We ran rev-vdW-DF2//r2SCAN+rVV10 on MoF6 adsorbed on a full inhibitor layer of ethanol (bound by EtOH → C2H5O* + ½ H2; 6.7 per nm²), less one molecule per cell, on clean TiN(100) (A = 1.78 nm² per cell) (remark: not checked against measurements) and found that its energy change on adsorption of the intact molecule (negative if bound) is -3.24 eV.
When the reaction MoOCl4(g) + 3 CH3OH(g) → Mo(s) + 3 HCHO(g) + 4 HCl(g) + H2O(g) is calculated with rev-vdW-DF2 (remark: this method missed its lab check, putting depositions too far uphill), the electronic energy of reaction is 4.29 eV, the ΔG at 200 °C with each gas at 1 bar is 1.07 eV, the ΔG at 300 °C with each gas at 1 bar is 0.53 eV and the ΔG at 400 °C with each gas at 1 bar is -0.01 eV.
We ran DFT-r2SCAN on Hf0.5Zr0.5O2:Y (Pca2₁, 6.25% cation-site substitution, 1.56% of O sites vacant for charge balance) (Hf15Zr15Y2O63 SQS (one configuration), (111) film, in-plane strain -1% biaxial, single domain, long axis labelled 1, polarization axis labelled 3 with its sense taken from the fluorite parent) (remark: not checked against measurements) and found that its 33 component of the piezoelectric stress tensor e is -1.31 C/m², its 31 component of the piezoelectric stress tensor e is -1.21 C/m², its 32 component of the piezoelectric stress tensor e is -1.51 C/m², its 15 component of the piezoelectric stress tensor e is -0.17 C/m² and its 24 component of the piezoelectric stress tensor e is 0.68 C/m².
When Pd3Ca2Ge [#166] ((10-11) single crystal, in-plane transport perpendicular to [01-1-1], fully diffuse surface scattering (p = 0)) is calculated with r2SCAN + a Boltzmann size-effect model (remark: not checked against measurements; its bulk resistivity comes from a calculation that missed its lab check), the square-wire resistivity at 295 K and 5 nm linewidth is 68.0 micro-ohm cm, the square-wire resistivity at 295 K and 10 nm linewidth is 41.4 micro-ohm cm and the square-wire resistivity at 295 K and 20 nm linewidth is 27.9 micro-ohm cm.
We ran PW6B95-D3(BJ)//ωB97X-D3(BJ) on the gas-phase reaction Ru(tmm)(CO)2 + HOSiH2OSiH2OH → RuH(OSiH2OSiH2OH)(tmm)(CO)2 (second reactant: a molecular model of a pair of neighbouring silanols; surface modeled: silica; tmm: trimethylenemethane) (remark: not checked against measurements; the pair has a much lower bound form, so the molecule may stay on the site instead; the new group bends back onto the metal, which a surface may not allow; a species has a lower, rearranged form; a species is a high-lying triplet, not what would really form) and found that its ΔH_r(T = 298 K) is 123.4 kJ mol⁻¹.
When substitutional Ge at a site 4.0 Å below the Rh(110) surface is calculated with BEEF-vdW on rescaled rev-vdW-DF2 geometries (remark: the same calculation in rev-vdW-DF2 missed its lab check on pure metals), the E_sub (Ge replacing Rh, solid Ge and Rh as references) is -0.84 eV and the segregation energy relative to the equivalent site 5.2 Å below the surface (negative if this site is favored) is -0.03 eV.
We ran TASK on H_i near the a-Al2O3/a-InGa3Zn2O8 interface (depth of 5.5 Å in amorphous InGa3Zn2O8 from interface 2, 1 O neighbor(s) in charge state +1, 2 Ga neighbor(s) in charge state -1) (remark: one site in one model; one charge is only metastable; the same calculation in HSE06 missed its lab check) and found that its ε(+1/0) − E_VBM, a-InGa3Zn2O8 is 4.88 eV.
We ran ωB97M-V/SMD//B3LYP-D4 on the third transition state in the aqueous cleavage of the Si-Si bond of SiH2(OH)-Si(SiH3)(GeH3)2 (a cluster model of SiGe) by HF2⁻ (3 further explicit waters, etchant at 1 mol/L, associative path; at this point: H transfer) and found that its central Si atomic charge (IAO) is 1.43 e and its charge of the departing Si atom in the intrinsic atomic orbital basis is -0.27 e.
We ran a mean-field microkinetic model on r2SCAN+rVV10//rev-vdW-DF2 (worse than guessing on published processes) on thermal ALD of CoSi2 on Si-terminated CoSi2(111) from Co(tmeda)Cl2, then SiHCl3, then H2 (doses: 10 Pa for 2 s then 100 Pa for 10 s then 100 Pa for 10 s, with 5 s purges, tmeda: tetramethylethylenediamine) (remark: this model missed its lab check; growth from the precursor alone may be false; the precursor already loosens a ligand as it lands; the model has no sink for the precursor's carbon, so any that stays limits growth; some by-products' volatility is assumed; saturation is unsure, as dense layers rebuild the surface; self-limited growth, off the film's composition) and found that its net Co growth per cycle at 300 °C is 1.4 atoms/nm², its net Si growth per cycle at 300 °C is 1.5 atoms/nm², its net Co growth per cycle at 400 °C is 3.8 atoms/nm² and its net Si growth per cycle at 400 °C is 3.8 atoms/nm².
We ran B3LYP-D4/C-PCM on hydrolytic Si–N scission by liquid H2O in a Si(OH)3-NH2 cluster representing silicon nitride (3 additional explicit water molecules, pure water, associative mechanism) (remark: this method missed its lab check; ωB97M-V's Si-N barriers are far below those from measured etch rates) and found that its G(top) − G(bottom) at 25 °C for the two points that set the ωB97M-V barrier is 51.8 kJ mol⁻¹.
When an isolated pair of neutral He and Pd atoms (lowest electronic state found, classical scattering by the repulsive part of the potential, by centre-of-mass energy) is calculated with scalar-relativistic MP2 (remark: not checked against measurements), the transport cross-section σ_tr at E = 100 eV is 1.50 Å², the transport cross-section σ_tr at E = 300 eV is 0.788 Å², the transport cross-section σ_tr at E = 1000 eV is 0.336 Å² and the transport cross-section σ_tr at E = 3000 eV is 0.121 Å².
When oxygen interstitial defect in amorphous In-Ga-Zn oxide of metal composition In:Ga:Zn = 2:1:2 is calculated with DD-PBE0 (remark: a learned potential made the glass; not checked against measurements, and a related check on crystals missed), the standard deviation over sites of the Fermi level at which charge states 0 and -2 have equal formation energy is 0.23 eV and the RMS deviation of E(0/-2) − E_V from its site average is 0.25 eV.